{"compound": "TiNb₂CN₂", "space_group": "No. 8", "method": "rev-vdW-DF2", "mean density of states in a window of roughly ±0.2 eV centred on E_F [states/eV per atom]": 0.611}
{"compound": "TaRhNi4", "space_group": "F-43m", "system": "+1.5% biaxial strain in the (001) plane", "method": "r²SCAN", "mean density of states in a window of roughly ±0.2 eV centred on E_F [states/eV per atom]": 1.055, "energy difference ΔE with respect to the unstrained lattice [meV atom⁻¹]": 7.238, "mean biaxial stress (tension positive) [GPa]": 6.243}
{"compound": "Y₃As₂Bi", "space_group": "No. 164", "system": "under biaxial strain of -0.8% in the (0001) plane", "method": "HSE", "mean density of states in a window of roughly ±0.2 eV centred on E_F [states/eV per atom]": 0.150, "energy difference ΔE with respect to the unstrained lattice [meV atom⁻¹]": 1.234, "mean biaxial stress (tension positive) [GPa]": -0.877}
{"compound": "TaNi₂", "space_group": "No. 191", "system": "lattice parameters set to MoNi₂ values", "method": "r²SCAN", "mean density of states in a window of roughly ±0.2 eV centred on E_F [states/eV per atom]": 1.072, "average electron speed at the Fermi level [10⁵ m/s]": 3.941, "largest atomic spin magnetic moment [Bohr magnetons]": 0.000}